| Crystal | Symmetry | System | experiment | Functional | Remark | Result |
|---|---|---|---|---|---|---|
| trigonal Ga2B4N5P | P3m1, no. 156 | - | - | HSE | doubtful: it includes the strain energy of another functional's geometry | enthalpy of formation 0.2 eV per atom |
| monoclinic ZrMoWO8 | Cm, no. 8 | -0.75% [010] uniaxial strain | - | GW (G0W0@HSE06) | - | calculated band gap E_g 5.0 eV |
| trigonal AuCuIn2Pb4 | P3m1, no. 156 | - | - | LDA | doubtful | near-Fermi-level density of states (DOS, window half-width ≈ 0.2 eV) 0.426 states/eV per atom |
| L12 TiRh3 | - | - | - | HLE17 | - | near-Fermi-level density of states (DOS, window half-width ≈ 0.2 eV) 0.997 states/eV per atom; mean Fermi velocity ⟨v_F⟩ 3.820 10⁵ m/s |
| cubic GeSe | Pm-3m, no. 221 | - | GeSe (Pnma): formation enthalpy = -50.3 kJ/mol (298.15 K) | GGA-PBEsol | - | enthalpy of formation 0.1 eV per atom |
| monoclinic Y6As2SbBi3 | C2/m, no. 12 | - | - | rev-vdW-DF2 | doubtful: it includes the strain energy of another functional's geometry | enthalpy of formation -1.2 eV per atom |
| Ba2InTe4 | P21/m | - | - | PET-OMAD-S (machine-learned potential) | - | minimum optical phonon frequency ω_min at the Γ point (imaginary modes negative) 31.56 1/cm |
| cubic perovskite SrNbO3 | Pm-3m | -1% biaxial strain in the (001) plane | - | optB88-vdW | - | calculated band gap E_g 0.0 eV |
| tetragonal BeMnSe2 | I-42d, no. 122 | - | - | SevenNet-0 (machine-learned potential) | without LO-TO splitting | highest Γ-point phonon frequency 507 1/cm |
| trigonal Sn7Ge4C | P3m1, no. 156 | - | - | HSE | - | near-Fermi-level density of states (DOS, window half-width ≈ 0.4 eV) 0.131 states/eV per atom |
| monoclinic Ca2NbN3 | C2/c, no. 15 | -2% equibiaxial strain in (010) | - | GGA-PBEsol | - | hole effective mass (harmonic mean over directions) 1.621 m₀; strain energy 6.557 meV/atom; average in-plane stress (tensile positive) -3.336 GPa |
| tetragonal NpRh2Ge2 | I4/mmm, no. 139 | +3% [001] uniaxial strain | - | LDA | - | net magnetic moment μ 0.8 μ_B/atom |